1. SbBO3 [P-1, no. 2], 2D sheet, 2 layers: DFT (LDA) ionization potential (IP) 6.1 eV
2. NiMn5S8 [I-4m2, no. 119], Ti at the Mn position (6-fold site), 1 in 10: DFT-PBEsol lattice parameter a 6.744 Å, cell length c 9.528 Å, doped-site bond distance d_avg, averaged over the 6 nearest neighbours 2.411 Å, relative change in mean atomic volume 1.644 %